Calculated properties

Ir3Ga2Al [P4/mmm]
functional: LDA
N(E) within ~0.2 eV of E<sub>F</sub>: 0.355 states/eV per atom

TiAs [P4/nmm]
functional: WC
N(E) within ~0.2 eV of E<sub>F</sub>: 0.692 states/eV per atom
mean carrier speed at the Fermi energy: 3.759 10⁵ m/s

tetragonal AlHfPd<sub>2</sub>Sr [I-4m2]
functional: rVV10
N(E) within ~0.2 eV of E<sub>F</sub>: 0.960 states/eV per atom

trigonal Se<sub>6</sub>SnTi<sub>2</sub> [P-3m1]
functional: r2SCAN+rVV10+SOC
N(E) within ~0.2 eV of E<sub>F</sub>: 0.151 states/eV per atom

orthorhombic In<sub>5</sub>Pd<sub>2</sub>Sr [Immm]
functional: HSE03
N(E) within ~0.2 eV of E<sub>F</sub>: 0.293 states/eV per atom

cubic IrMgRuTi [F-43m], +2% biaxial strain in the (111) plane
functional: r2SCAN
N(E) within ~0.2 eV of E<sub>F</sub>: 0.659 states/eV per atom
mean carrier speed at the Fermi energy: 4.658 10⁵ m/s
elastic strain energy: 11.56 meV/atom
average of the two in-plane principal stresses (tension taken as positive): 6.255 GPa

tetragonal Pt<sub>6</sub>SbY [P4/mmm]
functional: HISS
N(E) within ~0.2 eV of E<sub>F</sub>: 0.228 states/eV per atom

Hf3N [P6322]
functional: LDA
N(E) within ~0.2 eV of E<sub>F</sub>: 0.470 states/eV per atom

tetragonal GaMgPd<sub>2</sub> [P4/mmm]
functional: vdW-DF-cx
N(E) within ~0.2 eV of E<sub>F</sub>: 0.410 states/eV per atom
mean carrier speed at the Fermi energy: 7.064 10⁵ m/s

monoclinic ordered Ga<sub>0.25</sub>In<sub>0.75</sub>As [P2/m], at 1.5 GPa
functional: r2SCAN-L
N(E) within ~0.2 eV of E<sub>F</sub>: 0.379 states/eV per atom

tetragonal MgSn<sub>3</sub> [I4/mmm]
functional: MS1
remark: doubtful
N(E) within ~0.2 eV of E<sub>F</sub>: 0.503 states/eV per atom
mean carrier speed at the Fermi energy: 10.27 10⁵ m/s

tetragonal MoNb<sub>3</sub>Ru<sub>2</sub> [P4/mmm]
functional: LDA
remark: doubtful
N(E) within ~0.2 eV of E<sub>F</sub>: 0.799 states/eV per atom

orthorhombic Au<sub>2</sub>InY<sub>2</sub> [Cmmm]
functional: HSE06
N(E) within ~0.2 eV of E<sub>F</sub>: 0.464 states/eV per atom

ZrC [P6/mmm]
functional: r2SCAN
N(E) within ~0.2 eV of E<sub>F</sub>: 0.448 states/eV per atom
unscreened plasma energy averaged over polarisation directions: 4.849 eV
intraband plasma frequency ω<sub>p</sub> (E ∥ ab): 5.016 eV
ω<sub>p</sub> ∥ c: 4.496 eV
directionally averaged resistivity–mean free path product: 12.31 10⁻¹⁶ Ω m²
ρλ perpendicular to the c-axis: 11.82 10⁻¹⁶ Ω m²

tetragonal InPtRhSc [I-4m2]
functional: HSE06
N(E) within ~0.2 eV of E<sub>F</sub>: 0.223 states/eV per atom
mean carrier speed at the Fermi energy: 9.069 10⁵ m/s

trigonal AsGaIn<sub>2</sub>N<sub>2</sub> [P3m1], +1.5% shear strain between [1-100] and [11-20]
functional: rev-vdW-DF2
N(E) within ~0.2 eV of E<sub>F</sub>: 0.104 states/eV per atom
elastic strain energy: 0.640 meV/atom
shear stress component: 0.696 GPa